PBEsol predicts that a sheet of Sb$_4$S$_3$SeTe$_2$ (uniaxial ε = +1% along the shortest lattice translation) has an energy relative to the unstrained cell of 0.570 meV/atom and a uniaxial stress, positive in tension of 0.653 N/m. MACE-MPA-0 (machine-learned potential) gives rock-salt MgSe [Fm-3m] (+1.2% biaxial strain in the (111) plane) an energy relative to the unstrained cell of 2.463 meV/atom and a mean in-plane stress, positive in tension of 1.548 GPa. r²SCAN+D4 gives trigonal Te [P3$_1$21] (+2% isotropic strain within the (0001) plane) an energy relative to the unstrained cell of 1.603 meV/atom and a mean in-plane stress, positive in tension of 0.382 GPa. PBE gives K8LiAlP4 [C2/m] (+1% biaxial strain in the (010) plane) an energy relative to the unstrained cell of 0.568 meV/atom and a mean in-plane stress, positive in tension of 0.281 GPa. CHGNet 0.3.0+D3(BJ) (machine-learned potential) gives the strontium titanium tin oxide Sr$_2$TiSnO$_6$ [I4/m] (uniaxial strain ∥ [001]: +1.6%) an energy relative to the unstrained cell of 2.029 meV/atom and a uniaxial stress, positive in tension of 3.050 GPa. LDA predicts that the barium strontium zirconium oxide BaSrZr$_2$O$_6$ [Fm$\bar{3}$m] (-1.6% isotropic strain within the (001) plane) has an energy relative to the unstrained cell of 9.831 meV/atom and a mean in-plane stress, positive in tension of -7.082 GPa. PET-OMat-S+D3(BJ) (machine-learned potential) gives MoWSe$_3$Te [P3m1] (-2.25% uniaxial deformation along [1$\bar{1}$00], cell otherwise fixed) an energy relative to the unstrained cell of 5.898 meV/atom and a uniaxial stress, positive in tension of -4.083 GPa. r²SCAN predicts that the strontium hafnium titanium oxide Sr$_2$HfTiO$_6$ [Amm2] (-0.75% isotropic strain within the (001) plane) has an energy relative to the unstrained cell of 1.752 meV/atom and a mean in-plane stress, positive in tension of -2.660 GPa. MACE-MPA-0 (machine-learned potential) predicts that FeZn13 [C2/m] (-2% biaxial strain in the (001) plane) has an energy relative to the unstrained cell of 4.529 meV/atom and a mean in-plane stress, positive in tension of -2.564 GPa. EAM (force field) gives intermetallic Au$_3$Pd$_2$Cu$_2$Al$_2$ [P3m1] (+1.5% uniaxial deformation along [0001], cell otherwise fixed) an energy relative to the unstrained cell of 1.834 meV/atom and a uniaxial stress, positive in tension of 2.471 GPa. PBE+D3(BJ) gives Al6AsP2Sb3 [Cm] (+0.8% uniaxial strain along [001]) (remark: doubtful: it includes the strain energy of another functional's geometry) an energy relative to the unstrained cell of 1.816 meV/atom. LDA gives Ge$_5$Si$_2$C [P3m1] (+3% uniaxial deformation along [11$\bar{2}$0], cell otherwise fixed) an energy relative to the unstrained cell of 8.332 meV/atom and a uniaxial stress, positive in tension of 4.747 GPa. PET-OMat-S (machine-learned potential) gives intermetallic Sn$_4$CuAu$_3$ [P$\bar{3}$m1] (+1% isotropic strain within the (0001) plane) an energy relative to the unstrained cell of 1.652 meV/atom and a mean in-plane stress, positive in tension of 1.126 GPa. PBE gives BiCuOTe [P4/nmm] (+1% isotropic strain within the (001) plane) an energy relative to the unstrained cell of 1.281 meV/atom and a mean in-plane stress, positive in tension of 1.122 GPa. PET-OMAD-S (machine-learned potential) predicts that intermetallic W$_4$Mo$_2$Ir$_3$Ag$_3$ [Pm] (-3% isotropic strain within the (001) plane) has an energy relative to the unstrained cell of 37.86 meV/atom and a mean in-plane stress, positive in tension of -12.65 GPa. PET-OMAD-S (machine-learned potential) predicts that the titanium oxide TiO$_2$ [P3$_2$21] (+1.6% isotropic strain within the (0001) plane) has an energy relative to the unstrained cell of 1.987 meV/atom and a mean in-plane stress, positive in tension of 1.069 GPa.